Computed values

K8TiPbO8 (P1, #1) by WC (remark: doubtful: it includes the strain energy of another functional's geometry) → energy of mixing from K4PbO4 and K4TiO4 in the P-1 structure 4.599 meV/atom